Calculated properties

InCu3Au4Sn4 [C2/m] | DFT (PBEsol) | minimum optical phonon frequency ω_min at the Γ point (imaginary modes negative): 20.90 cm⁻¹
monoclinic Zr3Se4(001) surface [C2/m], film thickness 11.8 Å | PET-MAD-S 1.6 (machine-learned potential) | E_surf: 1.32 J/m^2
ZnAl4O7 [C2/c], neutral Al vacancy (site 2 of 2), 48-atom cell, from the pure elements | DFT (r2SCAN) | formation energy E_f: 13.06 eV
tetragonal ScPd2Cu(100) surface [I4/mmm], film thickness 10.1 Å | DFT (r2SCAN) | E_surf: 1.72 J/m^2
monoclinic La5YSb6(010) surface [C2/m], film thickness 6.8 Å | hybrid DFT (HSE06) (remark: doubtful) | near-Fermi-level density of states (DOS, window half-width ≈ 0.2 eV): 0.322 states/eV per atom
CoPt3Cu4 [P-1] | hybrid DFT (HSE06) | computed bandgap energy: 0.00 eV
triclinic Ge8Ru2AsP7 [P1], distant pair | rev-vdW-DF2 (remark: doubtful: it includes the strain energy of another functional's geometry) | pair association energy (negative favors association): 0.026 eV
orthorhombic BiInSe3 [Pnma] | DFT (r2SCAN) | electron band mass: 0.40 m₀
tetragonal CaLaCo4P4(101) surface [P4/mmm], film thickness 3.5 Å | DFT (PBEsol) | net spin moment: 0.24 μB per atom
monoclinic Rb2HOBr [P2_1/m] | PET-OMat-S (machine-learned potential) | mean atomic volume: 27.6 A^3/atom
tetragonal CdHg2Zn2Se5(100) surface [I-4m2], film thickness 4.2 Å | hybrid DFT (HSE06) | computed minimum direct energy gap: 2.311 eV
Ag3Cu, (110) film, about 8 Å thick ({100} on the underlying cubic axes), with Au for the outermost Ag | HSE12s (remark: doubtful) | near-Fermi-level density of states (DOS, window half-width ≈ 0.2 eV): 0.298 states/eV per atom